Simulation summary

Compound & Space group & Case & Method & Remark & Result \\
\hline
PtTa2S6 & C2/m & Sb atom occupying a S lattice site (Sb(S)) (site 2 of 3), 1 in 18 & r2SCAN+D3(BJ) & - & length of lattice vector a 12.36 Å; unit-cell edge length b 3.308 Å; unit cell dimension c 10.16 Å; average bond length at the dopant site (3 nearest neighbors) 2.703 Å; relative change in volume per atom 4.715 % \\
Ta3TeI7 & P63mc & Se substituting for I (site 2 of 3), 1 in 28 & r2SCAN+D3(BJ) & - & length of lattice vector a 7.615 Å; unit cell dimension c 13.98 Å; average bond length at the dopant site (2 nearest neighbors) 2.474 Å; relative change in volume per atom -0.549 % \\
ZnTe (zinc telluride) & - & Ga atom occupying a Zn lattice site (Ga(Zn)), 3.7% Ga & r²SCAN & - & length of lattice vector a 6.130 Å; average bond length at the dopant site (4 nearest neighbors) 2.749 Å; relative change in volume per atom 0.826 % \\
Fr4TlBr5 & I4 & - & r²SCAN & - & length of lattice vector a 11.51 Å; unit cell dimension c 7.397 Å; density 5.069 g/cm^3; mean NN distance 3.454 Å; separation of the closest pair of atoms 3.123 Å \\
Ca2VIr3 & P63/mmc & Mo atom occupying a vanadium lattice site (Mo(V)), 1 in 6 & r²SCAN & - & length of lattice vector a 5.534 Å; unit cell dimension c 7.967 Å; average bond length at the dopant site (6 nearest neighbors) 2.600 Å; relative change in volume per atom 0.573 % \\
Y5Sn3 & P63/mcm & Sb atom occupying a Sn lattice site (Sb(Sn)), 1 in 12 & r²SCAN & - & length of lattice vector a 8.959 Å; unit cell dimension c 6.572 Å; average bond length at the dopant site (11 nearest neighbors) 3.373 Å; relative change in volume per atom -0.281 % \\
CaCu2O3 & Pmmn & Bi substituting for Ca, 1 in 8 & r²SCAN & - & length of lattice vector a 4.162 Å; unit-cell edge length b 10.00 Å; unit cell dimension c 3.570 Å; average bond length at the dopant site (6 nearest neighbors) 2.390 Å; relative change in volume per atom 1.465 % \\
Co7Ag5Cu2 & P3m1 & Ni substituting for Co (site 1 of 7), 3.57% Ni & r²SCAN & doubtful: the cells may differ in a second way, such as a distortion that only some of them made, so their differences needn't come from the stated change & length of lattice vector a 2.673 Å; unit cell dimension c 30.29 Å; average bond length at the dopant site (12 nearest neighbors) 2.626 Å; relative change in volume per atom 0.202 % \\